[PET-OMAD-S (machine-learned potential)] orthorhombic ordered Zr0.5Ti0.5O2 (Cmmm, orthorhombic): lowest optical phonon at the zone centre (negative if imaginary) = -175.6 cm⁻¹
[MACE-MPA-0 (machine-learned potential)] monoclinic RhTa3O8 (P2/m, monoclinic): lowest optical phonon at the zone centre (negative if imaginary) = 53.50 cm⁻¹
[PBE] cubic NiPt2 (Fm-3m, cubic): lowest optical phonon at the zone centre (negative if imaginary) = 135.6 cm⁻¹
[PBEsol] K2PbO3 (Cmcm): lowest optical phonon at the zone centre (negative if imaginary) = -102.6 cm⁻¹